First-principles data

Q: What does rev-vdW-DF2 give for BH2Cl on the (211) surface of rhodium?
A: The ΔZPE_ads is -0.03 eV, the Bader net charge Q_ads is -0.15 e, the work function shift on adsorption at 1 adsorbate per 1.07 nm² is -0.10 eV and the highest harmonic wavenumber of the adsorbate is 1686 cm⁻¹.

Task: estimate the r2SCAN ΔSCF on r2SCAN+rVV10 geometries result for a surface O atom (bonded to H and Si, and to In of the adsorbate; donating an H bond to O; 1.3 Å below the adsorbate-free surface's top heavy atom) beside intact adsorbed InMe3 on amorphous SiO2 with a surface OH density of 4.1 nm⁻² (adsorbed at a surface density of 0.69 × 10¹⁴ per cm²) (remark: its lab check passed, but had no case like this; one small patch, and a learned potential made the glass; the surface is metastable, as it has a lower form).
Answer: O 1s binding energy (referenced to the vacuum level of the adsorbate-free surface, calibrated to one measured line) 538.80 eV, ΔE_B(O 1s) relative to the substrate line 0.60 eV, O 1s CLS in the initial-state approximation, relative to the substrate peak 0.48 eV and final-state contribution to the O 1s core-level shift relative to the substrate peak 0.12 eV

Q: What does ωB97M-V//ωB97X-D3(BJ) give for the gas-phase reaction Hf(CH3O)3Cp + Si(NH2)4 → Hf(CH3O)3(NH2) + Si(NH2)3(cyclo[CHCHCHCHCH]) (second reactant: a molecular model of an amino group; surface modeled: silicon nitride) (remark: another of the model's groups binds in the highest saddle, which may lie too low)?
A: The κ_Eckart (highest TS, 100 °C) is 1, the κ_Eckart (highest TS, 200 °C) is 1, the κ_Eckart (highest TS, 300 °C) is 1 and the κ_Eckart (highest TS, 400 °C) is 1.

Q: What does LDA give for the polar Pca2₁ phase of HfO2 with 18.8 cat.% Sb and compensating vacancies on 4.69% of O sites (stress-free, one Hf26Sb6O61 SQS, homogeneous ferroelectric reversal, oxygen shifting across the cation planes via the Pbcm phase) (remark: not checked against measurements)?
A: The polarization switching barrier is 169.5 meV per formula unit, the ΔE between final and initial polarization states, E_final − E_initial, with dopants kept on their original sites is 50.1 meV per formula unit and the P_s = ΔP/2 along the c axis is 73.2 μC/cm2.

Q: What does HSE06 on r2SCAN+rVV10 geometries give for a free-standing (001) film of 3 cation layers cut from polar orthorhombic (Pca21) HfO2 (polar axis c, 1×2 cell, with 1 × (O²⁻ added on the positive face and O²⁻ taken off on the negative face) per 52 Å² cell) (remark: not checked against measurements; it may have no barrier to the lower form; only metastable)?
A: The surface energy σ (mean of both faces) is 1.94 J m⁻², the total energy relative to the bulk m-phase (P21/c) is 1130.4 meV per cation, the E(film with charges on its faces) − E(bare film), per charge pair is -2.149 eV, the electron potential energy in vacuum outside the positive polar surface minus that outside the negative one is 0.84 eV and the IP − IP_bare (each from the bulk valence band edge and averaged over both faces) is 0.62 eV.

Q: What does r2SCAN give for a Ga atom (bonded to 4 O; 3.63 Å from the defect) at interstitial H (charge +1; as a hydroxyl; nearest metals Ga at 2.5 Å, Ga at 2.5 Å, In at 2.7 Å, In at 2.7 Å and In at 3.0 Å) in amorphous InGaZnO4 cooled from the melt at 3 K/ps (remark: such values missed their lab check; a learned potential made the glass)?
A: The NQCC C_Q for Ga-71 is 15.2 MHz and the quadrupole asymmetry parameter η is 0.66.

Q: What does LAK on r2SCAN geometries give for a Zn atom (bonded to 4 O; 3.51 Å from the defect) at an O vacancy (charge 0; the missing O was bonded to 3 In; nearest metals In at 1.8 Å, In at 1.9 Å, In at 2.5 Å, In at 3.2 Å and Zn at 3.5 Å) in amorphous In-Ga-Zn oxide (In:Ga:Zn = 2:1:2) (remark: such values missed their lab check; a learned potential made the glass)?
A: The ⁶⁷Zn quadrupolar coupling constant C_Q is 16.9 MHz.

Task: estimate the ωB97M-V//r2SCAN+rVV10 result for the etch reaction ZnF2(s) + HNMe2(g) → ZnF(NMe2)(g) + HF(g) of bulk solid ZnF2 [P42/mnm] (remark: only r2SCAN+rVV10 has a lab check's verdict).
Answer: overall reaction energy per removed atom 3.31 eV

Q: What does r2SCAN give for the hydrogen–titanium complex (H_i–Ti_Si) in beta-Si3N4 (charge -1, Cs symmetry, local vibrational mode: the highest of 8, mainly a stretch of Ti-H)?
A: The harmonic frequency shift on replacing the defect's hydrogen with deuterium is -465.9 cm⁻¹ and the harmonic frequency ratio r = ω(H)/ω(D) for deuterium substitution of the defect's hydrogen is 1.370.

Q: What does r2SCAN+rVV10 give for layered hexagonal (held flat) GaN with Sc on 50% of the cation sites (clamped to the wurtzite phase's (0001) plane at 0% biaxial strain, one quasi-random Ga24Sc24N48 cell)?
A: The mean atomic charge of Ga from Bader analysis is 1.67 e, the mean atomic charge of Sc from Bader analysis is 1.87 e and the mean atomic charge of N from Bader analysis is -1.77 e.

Task: estimate the r2SCAN on r2SCAN+rVV10 geometries result for a C atom (bonded to H, 2 C and Zr; one of 5 alike) of intact adsorbed ZrCp(NMe2)3 on clean TiN(100) (adsorbed at a surface density of 0.86 × 10¹⁴ per cm²) (remark: the hole is probably overscreened in this small cell; a charge-transfer final state, so the main line may lie higher).
Answer: final-state partial charge on C from Bader analysis, including the charge of the core hole -1.29 e and adsorbate's uptake of Bader electrons in response to core ionisation (overstates the charge transfer) 0.90

Task: estimate the ωB97M-V/SMD//B3LYP-D4 with no outer waters result for [Fe(CN)4(H2O)2]⁻ in aqueous solution (octahedral, doublet, ligand bound by 4 C; ligand, in any protonation state: cyanide).
Answer: HOMO level -10.379 eV, lowest unoccupied MO energy (orbital may be spatially diffuse) -0.796 eV, implicit solvation energy -295.7 kJ mol⁻¹ and dipole moment (origin at the center of mass) 16.36 D